* R-3m KPrS2(10-14) on P-4m2 InGaAs2(100) [zincblende (110)]: r2SCAN+rVV10 with HSE06 band edges (remark: 4f levels left out) valence offset (film less substrate) -1.65 eV, conduction offset (film less substrate) 0.86 eV
* Ag (001) coating on Ta-terminated aluminium diboride-structured TaB$_2$ (0001): r2SCAN+rVV10 work of separation 3.21 J/m², work of adhesion (at most twice the metal's surface energy) 2.59 J/m², contact angle 0 degrees, spacing 2.32 Å
* Cmcm VB(001) on P4/nmm AgLaOS(102): r2SCAN+rVV10 (remark: this method failed a lab check: work of separation) work of separation 1.96 J/m²
* LaRu$_2$ (111) on Lu$_2$Si$_2$O$_7$ (110): r2SCAN+rVV10 with HSE06 band edges (remark: this method failed a lab check: a barrier's change between two metals on one substrate) electron barrier 1.59 eV, hole barrier 5.14 eV
* WTe$_2$/Mo$_x$W$_{1-x}$Te$_2$ (x = 0.5) bilayer: r2SCAN+rVV10 with HSE06 band edges (remark: this method failed a lab check: barrier for holes) hole barrier from the lower sheet into the upper -0.164 eV
* Zn$_2$V$_2$O$_7$ (110)/WS$_2$ (0001) stack: r2SCAN+rVV10 work of separation 0.27 J/m², shortest distance across 2.97 Å, interface dipole 0.10 eV
* Ag (111) on rhombohedral Al$_2$O$_3$ (01-12): r2SCAN+rVV10 with HSE06 band edges (remark: this method failed a lab check: a barrier's change between two metals on one substrate) electron barrier 3.91 eV, hole barrier 4.28 eV; vs lab value: Ag on Al2O3: Schottky barrier for electrons = 2.71 eV (film, 77 K, 2.5 nm thermally grown AlOx tunnel barrier, Fowler-Nordheim tunnelling onset)
* YB$_4$ (100) on In$_6$S$_7$ (101): r2SCAN+rVV10 with HSE06 band edges (remark: this method failed a lab check: a barrier's change between two metals on one substrate) electron barrier -0.02 eV, hole barrier 0.72 eV
* Te in place of As at the interface of Ag(110) on GaAs(110), 2.2×10¹⁴ per cm²: HSE06 (remark: a lone dopant may differ; an idealized interface; the same calculation in r2SCAN failed its lab check on Si and Ge) electron barrier 0.81 eV, hole barrier 0.54 eV
* Ni (111) coating on B-terminated CuAl2-structured Mo$_2$B (001): r2SCAN+rVV10 (remark: this method failed its lab check) work of separation 4.63 J/m², work of adhesion (at most twice the metal's surface energy) 4.63 J/m², contact angle 29 degrees
* TiAl$_3$ (101)/V$_2$AlC (0001) stack: r2SCAN+rVV10 work of separation 4.26 J/m², shortest distance across 2.47 Å, contact potential -0.44 eV
* rhombohedral Al$_2$O$_3$ (0001)/Ni (111) stack: r2SCAN+rVV10 (remark: this method missed its lab check) electronic permittivity of the film along the normal 3.09
* ZrMo$_2$ (111) on Zr$_2$N$_2$S (0001): r2SCAN+rVV10 with HSE06 band edges (remark: this method failed a lab check: a barrier's change between two metals on one substrate) electron barrier -0.14 eV, hole barrier 1.57 eV
* Ta3B4 on Cd2SeTe(001): r2SCAN with HSE06 band edges (remark: this method failed its lab check) electron barrier 0.07 eV, hole barrier 1.03 eV
* a-SiO$_2$/largely crystalline HfO$_2$ stack with a dipole layer of 50% Rb/50% Tb oxide: r2SCAN with HSE06's opening (remark: a learned potential made the glass; 4f levels left out) calculated slab gap 4.547 eV
* CoSi$_2$ (110)/AgInTe$_2$ (110) stack: r2SCAN+rVV10 (remark: this method failed a lab check: work of separation) work of separation 1.27 J/m²